Calculated properties

At the SCAN+rVV10 level, Pd3Te2Se2 (space group Cm) (remark: doubtful: it includes the strain energy of another functional's geometry) shows an energy of mixing ΔE_mix (reference states: Pd3Te4 and Pd3Se4, both in space group R-3m) of 0.437 meV/atom.